Simulation summary

Ca$_2$Hf$_7$O$_{16}$ [R$\bar{3}$], beryllium interstitial (Be$_{i}$)
functional: r2SCAN
E$_b$ of one added Be atom: -1.95 eV
effective volume of one added beryllium atom: 3.7 Å^3
difference in total cell magnetic moment (with minus without one interstitial Be atom): 0.00 μ_B

orthorhombic MgN$_2$Si, beryllium interstitial (Be$_{i}$)
functional: r2SCAN
E$_b$ of one added Be atom: -5.23 eV
effective volume of one added beryllium atom: 8.3 Å^3
difference in total cell magnetic moment (with minus without one interstitial Be atom): 0.00 μ_B

scheelite-type O$_4$VY, beryllium interstitial (Be$_{i}$)
functional: r2SCAN
E$_b$ of one added Be atom: 0.94 eV
effective volume of one added beryllium atom: 3.2 Å^3
difference in total cell magnetic moment (with minus without one interstitial Be atom): 2 μ_B

AlN$_2$Zr$_4$ [Cmcm], beryllium interstitial (Be$_{i}$)
functional: r2SCAN
E$_b$ of one added Be atom: -2.65 eV
effective volume of one added beryllium atom: 9.0 Å^3
difference in total cell magnetic moment (with minus without one interstitial Be atom): 0.00 μ_B

InNZr$_2$ [P6$_3$/mmc], beryllium interstitial (Be$_{i}$)
functional: r2SCAN
E$_b$ of one added Be atom: -1.33 eV
effective volume of one added beryllium atom: 4.6 Å^3
difference in total cell magnetic moment (with minus without one interstitial Be atom): 0.00 μ_B

Au$_2$CaMg$_4$ [P4$_2$/mnm], beryllium interstitial (Be$_{i}$)
functional: r2SCAN
E$_b$ of one added Be atom: -1.39 eV
effective volume of one added beryllium atom: 3.1 Å^3
difference in total cell magnetic moment (with minus without one interstitial Be atom): 0.00 μ_B

OPbZr$_3$ [Cmcm], beryllium interstitial (Be$_{i}$)
functional: r2SCAN
remark: with one O atom pushed out of its site, with the framework broken
E$_b$ of one added Be atom: -0.94 eV

C$_5$NbZr$_5$ [C2/m], beryllium interstitial (Be$_{i}$)
functional: r2SCAN
E$_b$ of one added Be atom: -1.26 eV
effective volume of one added beryllium atom: 6.3 Å^3
difference in total cell magnetic moment (with minus without one interstitial Be atom): 0.00 μ_B

N$_5$Zr$_6$ [C2/m], beryllium interstitial (Be$_{i}$)
functional: r2SCAN
E$_b$ of one added Be atom: -1.32 eV
effective volume of one added beryllium atom: 7.5 Å^3
difference in total cell magnetic moment (with minus without one interstitial Be atom): 0.00 μ_B

orthorhombic perovskite HfO$_3$Sr [Pnma], beryllium interstitial (Be$_{i}$)
functional: r2SCAN
remark: may include the filling of a band
E$_b$ of one added Be atom: -4.66 eV

La3Co [Pnma], interstitial Be
functional: r2SCAN
remark: with one Co atom pushed out of its site, with the framework broken
E$_b$ of one added Be atom: -0.82 eV

Mo$_3$Pd$_{13}$ [Amm2], beryllium interstitial (Be$_{i}$)
functional: r2SCAN
E$_b$ of one added Be atom: 0.02 eV
effective volume of one added beryllium atom: 11.1 Å^3
difference in total cell magnetic moment (with minus without one interstitial Be atom): 0.00 μ_B